Computed values

| Compound | System | Theory | Remark | Isotropic ²⁹Si hyperfine coupling a [MHz] | Axial ²⁹Si hyperfine coupling b (A∥ = a + 2b) [MHz] |
|---|---|---|---|---|---|
| 4H-silicon carbide | mercury-for-silicon substitution, 4H polytype, charge +1, spin 3/2, on the hexagonal site of Si, about C3v symmetry, nucleus: Si with 4 C at 1.86 to 1.89 Å, 1.86 Å from the atom with the most spin, mean of 6 alike | HSE06 hybrid DFT | the isotropic part lacks core polarization | 7.46 | -0.35 |